| formula | space group | system | method | result |
|---|---|---|---|---|
| AuAlS2 | P2/c | (110) surface, 12.6 Å film | DFT-PBEsol | surface energy 0.67 J/m² |
| ordered YMg₀.₅Zn₁₁.₅ | Cm, no. 8 | - | DFT-PBEsol | electronic density of states near the Fermi level (within about 0.4 eV) 0.227 states/eV per atom |